DFT results

* polar orthorhombic ZrO2 (space group 29) with cation-site Mg at 3.12% and compensating O vacancies on 1.56% of the O sublattice, (111) film, 0% biaxial strain, Zr31MgO63 SQS cell, homogeneous polarization switching via the tetragonal phase: r2SCAN meta-GGA (remark: the same calculation in r2SCAN+rVV10 missed its lab check; real films switch at far lower fields) intrinsic switching field from the maximum slope of the energy path, forward 8.9 MV/cm, intrinsic coercive field for backward switching, from the steepest slope of the energy path 7.0 MV/cm
* a-Ga2O3, Ga atom (bonded to 4 O at 1.83 to 1.87 Å) (the highest in coupling of 3 such), quenched, defect-free, sample ID 4: HSE06 on r2SCAN geometries (remark: such values missed their lab check; a learned potential made the glass) ⁷¹Ga quadrupole coupling constant (C_Q) 31.9 MHz